Simulation summary

Crystal	System	Functional	Remark	Minimum W–Se interatomic distance in charge state +3 [angstrom]	W displacement from the ideal lattice site, charge state +3 [angstrom]	Minimum W–Se interatomic distance in charge state +2 [angstrom]	W displacement from the ideal lattice site, charge state +2 [angstrom]	Minimum W–Se interatomic distance in charge state 0 [angstrom]	W displacement from the ideal lattice site, charge state 0 [angstrom]
orthorhombic Sb<sub>2</sub>Se<sub>3</sub>	tungsten atom occupying an antimony lattice site, Wyckoff position 4c, coordinated by 5 Se at an average distance of 2.84 Å	DFT-HSE06	this charge state isn't settled	2.27	0.73	2.27	0.78	2.47	0.29